formula & case & functional & remark & activation barrier from reactants adsorbed at infinite separation [eV] \\
\hline
the reaction RuCl4* + Zn* → RuCl3* + ZnCl* on Ru(0001) precovered with 15.7 Zn per nm² & 1.02 nm² cell & optB88-vdW//rev-vdW-DF2 & the same calculation in rev-vdW-DF2 missed its lab check on clean surfaces' barriers; the path's real top is probably higher; the barrier may be too low, as DFT didn't follow the whole path; only an estimate, as no saddle converged & 0.29 \\
reaction Ir(EtCp)(cod)* + O* → Ir(cyclo[C(CHCH3)CHCHCHCH])(cod)* + OH* on Ir(211) & cod: 1,5-cyclooctadiene & r2SCAN+rVV10//rev-vdW-DF2 & the same calculation in rev-vdW-DF2 missed its lab check; an adsorbate's ring lies on the surface, and has nearly left its metal; a lower path, on which other bonds change too, may exist; the barrier may be far too high, as the path may not begin at the reactant's lowest pose & 2.00 \\